The reaction SnH4(g) + H* → SnH3* + H2(g) (exchange with a surface group; the molecule's Sn atom gives one of its own H atoms to the leaving group, and takes the surface's) at a surface Si atom on H-covered Si(110) (1.25 nm² cell) was studied in transition-state theory on HSE06-D3(BJ)//r²SCAN+rVV10 (remark: not checked against measurements), where its log rate (base 10, s⁻¹ per free site) with the gas at 1 Torr as the initial state, at 400 °C equals -9.4, its log rate (base 10, s⁻¹ per free site) with the gas at 1 Torr as the initial state, at 600 °C equals -6.1, its log rate (base 10, s⁻¹ per free site) with the gas at 1 Torr as the initial state, at 800 °C equals -4.0, its log rate (base 10, s⁻¹ per free site) with the gas at 1 Torr as the initial state, at 1000 °C equals -2.6, its log10 of the surface reaction rate constant in s⁻¹, starting from the adsorbed state, at 400 °C equals -1.8 and its log10 of the surface reaction rate constant in s⁻¹, starting from the adsorbed state, at 600 °C equals 1.7.

Within transition-state theory on r²SCAN+rVV10, the reaction SiH4(g) + H* → SiH3* + H2(g) (exchange with a surface group; the molecule's Si atom gives one of its own H atoms to the leaving group, and takes the surface's) at a surface Ge atom on hydrogen-terminated Ge(110) surface (1.36 nm² supercell) (remark: not checked against measurements; a lower path may exist) is found to have a log rate (base 10, s⁻¹ per free site) with the gas at 1 Torr as the initial state, at 300 °C of -13.7, a log rate (base 10, s⁻¹ per free site) with the gas at 1 Torr as the initial state, at 400 °C of -10.8 and a log rate (base 10, s⁻¹ per free site) with the gas at 1 Torr as the initial state, at 500 °C of -8.6.

Within transition-state theory on RPBE//r²SCAN+rVV10, the reaction SiH2Cl2(g) → SiHCl2* + H* (dissociative adsorption) at neighbouring atoms of two dimers in one row (bare Ge and bare Ge) on clean silicon (001) surface with a 2×1 reconstruction (2.36 nm² supercell) (remark: r2SCAN+rVV10 missed its lab check on barriers; a state with two lone dangling bonds may have a lower, spin-polarized form) is found to have a log rate (base 10, s⁻¹ per free site) with the gas at 1 Torr as the initial state, at 400 °C of -4.3, a log rate (base 10, s⁻¹ per free site) with the gas at 1 Torr as the initial state, at 600 °C of -3.0, a log rate (base 10, s⁻¹ per free site) with the gas at 1 Torr as the initial state, at 800 °C of -2.1 and a log rate (base 10, s⁻¹ per free site) with the gas at 1 Torr as the initial state, at 1000 °C of -1.5.

The reaction O-Hf(NEtMe)2(OH)* + H2O → O-Hf(NEtMe)(OH)2* + HNEtMe (co-reactant's ligand exchange; following O-H* + Hf(NEtMe)4 → O-Hf(NEtMe)3* + HNEtMe and then O-Hf(NEtMe)3* + H2O → O-Hf(NEtMe)2(OH)* + HNEtMe; the grafted Hf is bonded to one O and one OH of the surface) on α-cristobalite SiO2(101) with 4.9 single silanols per nm² (1.63 nm² cell) was studied in transition-state theory on HSE06-D3(BJ)//r²SCAN+rVV10 (remark: r2SCAN+rVV10 missed its lab check on barriers; a lower path may exist), where its log rate (base 10, s⁻¹ per free site) with the gas at 1 Torr as the initial state, at 100 °C equals 4.2, its log rate (base 10, s⁻¹ per free site) with the gas at 1 Torr as the initial state, at 200 °C equals 3.6, its log rate (base 10, s⁻¹ per free site) with the gas at 1 Torr as the initial state, at 300 °C equals 3.2, its log rate (base 10, s⁻¹ per free site) with the gas at 1 Torr as the initial state, at 400 °C equals 2.9, its log10 of the surface reaction rate constant in s⁻¹, starting from the adsorbed state, at 100 °C equals 4.9 and its log10 of the surface reaction rate constant in s⁻¹, starting from the adsorbed state, at 200 °C equals 6.4.

The etch step (*N)3Si(OH) + H2O(g) → (*N)2Si(OH)2 + *NH (H2O breaking the Si-N back bond, with a neighbouring group of the surface as the proton's relay) on a-Si3N4 with 4.3 NH2/nm² and 4.3 NH/nm² (attack on the 1.75 Å bond of the Si with pre-reaction bonds to O (1.65 Å) and N (1.74, 1.75, 1.77 Å), in a cell of 1.16 nm²) was studied in transition-state theory on HSE06-D3(BJ)//r²SCAN+rVV10 (remark: r2SCAN+rVV10 missed its lab check on barriers; its edge-sharing tetrahedra may be unusually reactive; one patch of a glass that a learned potential made; one site of one small amorphous model; the surface is metastable, as it has a lower form), where its log10 of the rate of passage through the TS in s⁻¹ per free site from the gas-phase reactant at 1 Torr and 25 °C equals -26.5, its log10 of the rate of passage through the TS in s⁻¹ per free site from the gas-phase reactant at 1 Torr and 250 °C equals -14.4, its log10 of the rate of passage through the TS in s⁻¹ per free site from the gas-phase reactant at 1 Torr and 600 °C equals -7.8, its log10 k (k in s⁻¹, reaction from the adsorbed state, 25 °C) equals -24.2, its log10 k (k in s⁻¹, reaction from the adsorbed state, 250 °C) equals -8.5 and its log10 k (k in s⁻¹, reaction from the adsorbed state, 600 °C) equals -0.2.

The reaction H2(g) + Cl* → H* + HCl(g) (exchange with a surface group; the two bonds swap partners) at a surface Si atom on otherwise H-passivated 4H-SiC(11-20) (H bonded to a neighbouring C, A = 1.07 nm² per cell) was studied in transition-state theory on ωB97M-V//r²SCAN+rVV10 (remark: not checked against measurements), where its log rate (base 10, s⁻¹ per free site) with the gas at 1 Torr as the initial state, at 1100 °C equals -4.7, its log rate (base 10, s⁻¹ per free site) with the gas at 1 Torr as the initial state, at 1350 °C equals -3.3 and its log rate (base 10, s⁻¹ per free site) with the gas at 1 Torr as the initial state, at 1600 °C equals -2.2.

Within transition-state theory on r²SCAN+rVV10, the reaction SiH4(g) → SiH3* + H* (dissociative adsorption; SiH3 goes to the Si atom and H to the Ga atom) at the two atoms of one dimer (bare Si and bare Ga) on clean silicon (001) surface with a 2×1 reconstruction (2.36 nm² supercell) (remark: this method missed its lab check on barriers; a lower path may exist) is found to have a log rate (base 10, s⁻¹ per free site) with the gas at 1 Torr as the initial state, at 400 °C of 1.0, a log rate (base 10, s⁻¹ per free site) with the gas at 1 Torr as the initial state, at 600 °C of 1.6, a log rate (base 10, s⁻¹ per free site) with the gas at 1 Torr as the initial state, at 800 °C of 2.0, a log rate (base 10, s⁻¹ per free site) with the gas at 1 Torr as the initial state, at 1000 °C of 2.3, a log10 of the surface reaction rate constant in s⁻¹, starting from the adsorbed state, at 400 °C of 7.6 and a log10 of the surface reaction rate constant in s⁻¹, starting from the adsorbed state, at 600 °C of 8.7.

The ligand transfer Cl* + Hacac → acac* + HCl, which hands acac to a top Hf atom (originally bonded to 4 O and 3 Cl) on chlorinated (-111) facet of m-HfO2 carrying 9.2 Cl per square nanometre (1.31 nm² supercell) was studied in transition-state theory on RPBE//r²SCAN+rVV10 (remark: r2SCAN+rVV10 missed its lab check on barriers; a higher saddle may lie on the way; a lower path may exist; includes the strain of a crowded layer), where its lg(r/s⁻¹) per free surface site at 150 °C, starting from the gas at a pressure of 1 Torr equals -22.3, its lg(r/s⁻¹) per free surface site at 250 °C, starting from the gas at a pressure of 1 Torr equals -18.0 and its lg(r/s⁻¹) per free surface site at 350 °C, starting from the gas at a pressure of 1 Torr equals -15.1.